DFT results

Formula & Space group & Functional & Theoretical energy gap [eV] \\
\hline
TaTi2Si2 & P4/mbm & WC & 0.00 \\